Ag4SbS4 (Cmcm) / r²SCAN / real dielectric function ε1(633 nm) 7.1 / Im(ε) at 633 nm 2.4
PdP4 (P21/c) / r²SCAN / real dielectric function ε1(633 nm) 6.2 / Im(ε) at 633 nm 7.8
Sc4AsTe2Se (P2/m) / r²SCAN / real dielectric function ε1(633 nm) 2.5 / Im(ε) at 633 nm 6.7
Ag6Pd6Ca (Immm) / r²SCAN / real dielectric function ε1(633 nm) -6.1 / Im(ε) at 633 nm 13
GaCuPt6 (P4/mmm) / r²SCAN / real dielectric function ε1(633 nm) -6.8 / Im(ε) at 633 nm 26
SnZr4C2S (P-6m2) / r²SCAN / real dielectric function ε1(633 nm) -0.92 / Im(ε) at 633 nm 15
Rh2Sc3Si3 (Cmcm) / r²SCAN / real dielectric function ε1(633 nm) 2.7 / Im(ε) at 633 nm 17
Y4PtSn8 (Pmm2) / r²SCAN / real dielectric function ε1(633 nm) 0.56 / Im(ε) at 633 nm 22
Ir6ZrMg5 (Cmmm) / r²SCAN / real dielectric function ε1(633 nm) -2.1 / Im(ε) at 633 nm 16
Zn3Sc (Pnma) / r²SCAN / real dielectric function ε1(633 nm) -3.6 / Im(ε) at 633 nm 24
InBa2Ge2 (P4/mbm) / r²SCAN / real dielectric function ε1(633 nm) -2.0 / Im(ε) at 633 nm 20
ordered NiSb0.5As0.5 (Pbcm) / r²SCAN / real dielectric function ε1(633 nm) -10 / Im(ε) at 633 nm 14
Ga2FeTa3Zr3 (P-62m) / r²SCAN / real dielectric function ε1(633 nm) -1.8 / Im(ε) at 633 nm 18
IrCoMnNb (Pmmm) / r²SCAN / real dielectric function ε1(633 nm) 11 / Im(ε) at 633 nm 24
Co2CaGeC (Cmcm) / r²SCAN / real dielectric function ε1(633 nm) 5.7 / Im(ε) at 633 nm 21
In4Ba3Ge2 (C2/m) / r²SCAN / real dielectric function ε1(633 nm) 3.8 / Im(ε) at 633 nm 17
Nb2ZrC2 (Immm) / r²SCAN / real dielectric function ε1(633 nm) 5.4 / Im(ε) at 633 nm 18
Bi2Zr3Sb (Cmcm) / r2SCAN+rVV10 / real dielectric function ε1(633 nm) 6.9 / Im(ε) at 633 nm 21
Zn2Rh3Ca (P6/mmm) / r²SCAN / real dielectric function ε1(633 nm) -16 / Im(ε) at 633 nm 21
In6Mg5Sc (Immm) / r²SCAN / real dielectric function ε1(633 nm) -18 / Im(ε) at 633 nm 24
TiRh2 (Pnma) / r²SCAN / real dielectric function ε1(633 nm) 8.6 / Im(ε) at 633 nm 29
ordered SrGa0.5Al0.5 (P21/m) / r²SCAN / real dielectric function ε1(633 nm) -0.41 / Im(ε) at 633 nm 11
Pt4Rh3Ru2 (C2/m) / r²SCAN / real dielectric function ε1(633 nm) -30 / Im(ε) at 633 nm 34
Y2AgSn (Amm2) / r²SCAN / real dielectric function ε1(633 nm) -0.98 / Im(ε) at 633 nm 15